First-principles data

Within r2SCAN with HSE06 band edges, the PtGa2/ZnO(000-1) metal-semiconductor junction (remark: this method failed its lab check) is found to have an electron barrier of 0.57 eV and a hole barrier of 1.93 eV.

Within r2SCAN with HSE06 band edges, the CaAg/Si(111) metal-semiconductor junction (remark: this method failed its lab check) is found to have an electron barrier of 0.43 eV and a hole barrier of 0.69 eV.

Within r2SCAN+rVV10 with HSE06 band edges, stannite Cu2CdGeTe4(001) on a rhombohedral KLaO2(0001) substrate is found to have a valence offset (film less substrate) of 0.17 eV and a conduction offset (film less substrate) of -4.43 eV.

Within r2SCAN+rVV10, rhombohedral Sb2TeSe2(0001) with a fcc Pt(111) overlayer (remark: this method failed a lab check: work of separation) is found to have a work of separation of 1.45 J/m².

cubic ZnSe(110) with a monoclinic As2Te3(201) overlayer was studied in r2SCAN+rVV10, where its work of separation equals 0.18 J/m², its shortest distance across equals 2.81 Å and its interface dipole equals -0.38 eV.

zinc-blende BeTe(111)B on a rhombohedral InSe(0001) substrate was studied in r2SCAN+rVV10 with HSE06 band edges, where its valence offset (film less substrate) equals 1.05 eV and its conduction offset (film less substrate) equals 2.31 eV.

Within HSE06 hybrid DFT, In in place of Si at the interface of ZrSi2(010) on Si(001) (1.69×10¹⁴ per cm²) (remark: the contact is strongly strained; an idealized interface; the same calculation in r2SCAN failed its lab check) is found to have an energy relative to the main interface site (in place of Si, in the interior of Si) of 1.09 eV, an energy relative to the main interface site (in place of Si, in the third atomic layer of Si) of 0.58 eV, an energy relative to the main interface site (in place of Si, in the second atomic layer of ZrSi2) of 0.00 eV and an energy relative to the main interface site (in place of Si, in the interior of ZrSi2) of -0.33 eV.

I4/mcm Ta2B(001) on Fm-3m NiO(100) was studied in r2SCAN+rVV10 (remark: this method failed a lab check: work of separation), where its work of separation equals 3.86 J/m².

Within r2SCAN with hybrid band edges, an amorphous Ti0.6Tb0.4O1.8/4H-SiC stack (remark: a learned potential made the glass; this method failed a lab check: barrier for electrons; 4f levels left out) is found to have an electron barrier of -0.163 eV.

epitaxial Ba0.75Sr0.25O on Si(001), with 6 added O atoms was studied in r2SCAN with HSE06 band edges (remark: doubtful; this method failed its lab check), where its photoemission threshold equals 2.68 eV.

Within r2SCAN+rVV10 with HSE06 band edges, Pm-3m BaMoO3(110) on Pca21 ZrO2(110) (remark: this method failed a lab check: a barrier's change between two metals on one substrate) is found to have an electron barrier of 1.81 eV and a hole barrier of 3.69 eV.

Within r2SCAN+rVV10 with HSE06 band edges, F-43m CdTe(110) on F-43m GaAs(110) (remark: this method missed its lab check) is found to have a valence offset (film less substrate) of -0.45 eV and a conduction offset (film less substrate) of -0.46 eV. Experimentally, the interface of GaAs with CdTe has a valence band offset of 0.21 eV (in size, (110) face, crystalline CdTe on cleaved GaAs(110), photoemission) and a conduction band offset of 0.03 eV (in size, (001) face, average, CdTe(001) on GaAs(001), photoemission).

Within r2SCAN+rVV10 with HSE06 band edges, P63/mmc WSe2(0001) on Fd-3m ZnGa2O4(111) is found to have a valence offset (film less substrate) of 0.32 eV and a conduction offset (film less substrate) of -2.68 eV.

c-BN(110) with an orthorhombic MoO3(100) overlayer was studied in r2SCAN+rVV10, where its work of separation equals 0.53 J/m², its shortest distance across equals 1.56 Å and its interface dipole equals -0.22 eV.

hexagonal BN(0001) with a half-Heusler LiAlGe(110) overlayer was studied in r2SCAN+rVV10, where its work of separation equals 0.28 J/m², its shortest distance across equals 3.09 Å and its interface dipole equals 0.45 eV.

Within r2SCAN+rVV10, rutile RuO2(100) with a cubic LaAlO3(110) (distorted by relaxation) overlayer (remark: this method missed its lab check) is found to have a static permittivity of the film's bulk crystal along the normal of 29.5 and an electronic permittivity of the film's bulk crystal along the normal of 4.48.